Formula  Case  Theory  Remark  Intrinsic activation energy of the surface step, from the adsorbed reactant [eV]  Transition-state energy referenced to the vapor-phase reactant [eV]
the reaction Rh(MeCp)(chd)* → Rh(MeCp)* + chd* on Rh(211) precovered with 7.3 CO per nm²  1.78 nm² cell, chd: 1,3-cyclohexadiene  r²SCAN+rVV10//rev-vdW-DF2  the same calculation in rev-vdW-DF2 missed its lab check on clean surfaces' barriers; the saddle has no imaginary mode on a rigid slab; the layer rearranges into a higher form than its reference, and a lower one may exist; the saddle is mainly another motion than the bond's breaking; the slab's lower magnetic state isn't used  1.54  -1.37